Calculated properties

We ran ωB97M-V without VV10//ωB97X-D3(BJ) on gaseous CuH (name: copper monohydride) and found that its permanent electric dipole moment is 2.87 D. When Hf-substituted perovskite BaTiO3 (5 Hf on Ti sites per 8 formula units) (one quasi-random cell, stress-free, space group Amm2, pseudocubic axes a ≤ b ≤ c) is calculated with PBEsol (remark: not checked against measurements; its symmetry isn't settled; includes local shifts around the defects), the average polar shift of Ti in the a direction is 0.000 Å, the mean polar off-centring of titanium along the b axis is 0.111 Å and the polar displacement parallel to c averaged over titanium sites is 0.111 Å. We ran PBE0-D3(BJ)//ωB97X-D3(BJ) on gaseous Cr(CO)4 (name: tetracarbonylchromium) (remark: a ground state's spin is unsure) and found that its AIE is 6.89 eV. When Fe on the Zr site (Fe_Zr) in monoclinic ZrO2 in P2_1/c (charge +2, spin 3, about C1 symmetry, nucleus: Zr with 7 O at 2.04 to 2.28 Å, 3.13 Å from the atom with the most spin) is calculated with r2SCAN on HSE06 geometries (remark: hardly checked against measurements for such a metal; the isotropic part is numerically unsure by about 3 MHz; the isotropic part lacks core polarization; in a test radical the isotropic part was over 25% off the all-electron value), the ⁹¹Zr isotropic hyperfine coupling constant is -2.24 MHz.